Computed values

| Compound | Symmetry | Theory | vL (polycrystal) [km/s] | vt (polycrystal) [km/s] | Elastic Debye temperature [K] |
|---|---|---|---|---|---|
| S6ScTa3 | R32 | r2SCAN, from the elastic constants | 5.00 | 2.74 | 333 |